| formula | symmetry | case | theory | density of states N(E) averaged over approximately EF ± 0.4 eV [states/eV per atom] |
|---|---|---|---|---|
| Pd₃Ge | I4/mcm | Li_Pd (13-fold site), 1 out of 24 | HSEsol | 0.208 |
| Ta4W5Mo | P4/mmm | Zr substituting for Ta (site 1 of 2), 1 in 16 | SG4 | 0.637 |
| Cu3Au-type NbIr₃ | - | - | DFT-r2SCAN | 0.385 |
| LaPd₄Ag₂ | I4/mmm | Ag_Pd⁰, simulation box of 28 atoms | SOGGA | 0.404 |